| Formula | System | Method | Remark | Result |
|---|---|---|---|---|
| regular network O atom close to the interface in model 2 of amorphous SiO2 on amorphous InGaZnO4 | 3.2 Å into the amorphous InGaZnO4 from interface 1, total charge +1, reaction: O-H → H on another O, sought towards the channel's middle | r²SCAN | one path at one site in one model; not checked against measurements | forward barrier 0.35 eV; reverse barrier 1.05 eV; reaction energy (final less initial state) -0.70 eV |
| regular O site near the interface between amorphous InGa3Zn2O8 and amorphous Al2O3 on top of it | 6.5 Å into the amorphous InGa3Zn2O8 from interface 2, total charge +1, reaction: O-H → H on another O, sought towards the channel's middle | HSE06 | one path at one site in one model; the reactants have a lower arrangement; not checked against measurements | forward barrier 0.21 eV; reaction energy (final less initial state) -0.19 eV |
| a regular Si-Si bond near the interface of SiO2 on Si(001) | 0.2 Å into the amorphous SiO2 from interface 2, total charge 0, reaction: Si-Si + HCl → Si-Cl + H-Si | r²SCAN+rVV10 | one path at one site in one model; an end point may not be fully relaxed; more than one step, with one saddle converged; not checked against measurements | forward barrier 2.62 eV |
| a Si dangling bond (backed by one Ge, one O and one Si) near the interface of HfO2/SiO2 on Si0.75Ge0.25(001) strained to Si | 0.6 Å into the Si0.75Ge0.25 from interface 1, the upper (001) face of Si0.75Ge0.25 against SiO2, total charge 0, reaction: Si• + HF → Si-F + H | RPBE | one path at one site in one model; the released atom ends up bonded, not free; the reactants have a lower arrangement; not checked against measurements | forward barrier 0.83 eV; reaction energy (final less initial state) -0.71 eV |
| C dangling bond (backed by three Si, a C adatom over a second-layer C) near the interface of nitrided SiO2 on the polar faces of 4H-SiC | 0.5 Å into the amorphous SiO2 from interface 1, the Si face, (0001), of 4H-SiC against nitrided SiO2, total charge 0, reaction: C• + H2 → C-H + H | HISS | one path at one site in one model; the same calculation in HSE06 missed its lab check | forward barrier 0.40 eV; reverse barrier 0.53 eV; reaction energy (final less initial state) -0.14 eV |
| dangling bond on a silicon atom with two Si and one O nearest neighbors, in the vicinity of the Al2O3/Si(001) interface | 0.6 Å into the Si from interface 2, the lower (001) face of Si against Al2O3, total charge +1, reaction: Si-H + H on an anion → bare Si + H2 | r²SCAN | one path at one site in one model; the reactants have a lower arrangement; the same calculation in HSE06 missed its lab check | forward barrier 0.33 eV; reaction energy (final less initial state) -0.04 eV |
| near-interface Si dangling bond backed by three O, SiO2 on Si0.75Ge0.25(001) strained to Si | 3.6 Å into the amorphous SiO2 from interface 2, total charge 0, reaction: Si-H + H2O → Si-OH + H2 | RPBE | one path at one site in one model; not checked against measurements | forward barrier 1.41 eV |
| N dangling bond (backed by three Ga) near the interface of Si3N4 on the polar faces of GaN | 0.9 Å into the GaN from interface 2, the N face, (000-1), of GaN against Si3N4, total charge 0, reaction: N-H → bare N + H on a nearby anion | HISS | one path at one site in one model; not checked against measurements | forward barrier 0.62 eV; reverse barrier 0.46 eV; reaction energy (final less initial state) 0.16 eV |